DFT results

## Fe₈O₁₈Ti₃ [Cm]
r2SCAN+U results
ρ: 4.04 g cm⁻³
formation energy with respect to competing phases: 99 meV per atom